Computed values

With rev-vdW-DF2, we obtain for Al–F bond cleavage in Al(N(CH3)2)F* to give Al(N(CH3)2)* and F* on Al-terminated NiAl(100) (remark: this method puts whole depositions too far uphill) a surface reaction energy ΔE, each adsorbate in its own cell of 0.01 eV.
With rev-vdW-DF2, we obtain for the reaction Rh(EtCp)(cod)* + O* → Rh(EtCp)* + cyclo[CH(O)CH2CH2CHCHCH2CH2CH]* on Rh(100) (cod: 1,5-cyclooctadiene) (remark: this method puts whole depositions too far uphill; an adsorbed state has a lower form, perhaps behind a barrier) a surface reaction energy ΔE, each adsorbate in its own cell of -1.58 eV.